Simulation summary

Within r2SCAN+rVV10, a substitutional bismuth impurity at the selenium site in germanium(IV) selenide (GeSe2) (C2/m) (1 out of 24) is found to have a ΔE_sub of 1.67 eV. Rb2KCu3P2 (R-3m) was studied in HSE, where its C44 equals 10.88 GPa, its ν (Hill average) equals 0.355, its polycrystalline longitudinal sound velocity equals 3.159 km/s, its S-wave velocity of the polycrystalline material equals 1.496 km/s and its θD^el equals 169.6 K. Within PET-OMAD-S (machine-learned potential), Ti4Ag4Cu4AlGa3 (P-43m) is found to have a GH of 20.86 GPa, a Young's modulus (Voigt–Reuss–Hill average) of 59.29 GPa, an ω_max(Γ) of the simulation cell of 286.5 cm^-1, an excess enthalpy over a mechanical mixture of F-43m TiAgCuAl and F-43m TiAgCuGa of 0.021 meV per atom and a ν (Hill average) of 0.421. Within MACE-MPA-0 (machine-learned potential), a neutral missing indium atom in Cu3In2 (P-3m1) (Cu-rich limit, 45-atom supercell) is found to have an E_form of 0.92 eV.